Calculations on 4H-SiC (P63mc) with Zn on 2.78% of the C sites (1.3×10²¹ cm⁻³) (periodic array of neutral dopants, site beside 4 Si (hexagonal), at the undoped r2SCAN lattice, site symmetry 3m, no spin-orbit coupling) with LAK on r2SCAN geometries (remark: not checked against measurements; another form is close in energy, and other methods may prefer it) yield a calculated mean energy of the lowest majority-spin impurity band in the gap (above the valence band edge) of 0.97 eV, a calculated bottom of the lowest majority-spin impurity band in the gap (above the valence band edge) of 0.64 eV, a calculated top of the lowest majority-spin impurity band in the gap (above the valence band edge) of 1.26 eV, a filling of the lowest majority-spin impurity band in the gap of 100 %, a share on Zn of the lowest majority-spin impurity band in the gap of 30 % and a share on Zn's neighbors of the lowest majority-spin impurity band in the gap of 30 %.

Calculations on Cd-doped 3C-SiC (F-43m) with 3.12% of the C sites substituted (1.5×10²¹ cm⁻³) (periodic array of neutral dopants, at the undoped r2SCAN lattice, no spin-orbit coupling) with HSE06 on r2SCAN geometries (remark: not checked against measurements) yield a calculated mean energy of the lowest majority-spin impurity band in the gap (above the valence band edge) of 1.60 eV, a calculated bottom of the lowest majority-spin impurity band in the gap (above the valence band edge) of 1.60 eV, a calculated top of the lowest majority-spin impurity band in the gap (above the valence band edge) of 2.28 eV, a filling of the lowest majority-spin impurity band in the gap of 100 %, a share on Cd of the lowest majority-spin impurity band in the gap of 30 % and a share on Cd's neighbors of the lowest majority-spin impurity band in the gap of 30 %.